V12Co3Pd (Fm-3)
functional: MACE-MPA-0 (machine-learned potential)
formation energy from the elements: -0.17 eV/atom

In6AlP2As5 (R3m)
functional: LDA
remark: doubtful: it includes the strain energy of another functional's geometry
formation energy from the elements: -0.24 eV/atom

BaZn2Sb2 (P-3m1)
functional: r2SCAN+D3(BJ)-ATM
formation energy from the elements: -0.62 eV/atom

ordered Ru2Si0.25Ge0.75 (Pm)
functional: BEEF-vdW
formation energy from the elements: -0.16 eV/atom

Ta2NbW5 (I4/mmm)
functional: PET-MAD-S 1.6 (machine-learned potential)
formation energy from the elements: -0.07 eV/atom

Y2SnTe4 (C2/m)
functional: HSE06
remark: doubtful: it includes the strain energy of another functional's geometry
formation energy from the elements: -1.26 eV/atom

Mg5MnS6 (C2/m)
functional: HSE06
formation energy from the elements: -1.52 eV/atom

NaLiV2Se3S (C2/m)
functional: r²SCAN
formation energy from the elements: -1.09 eV/atom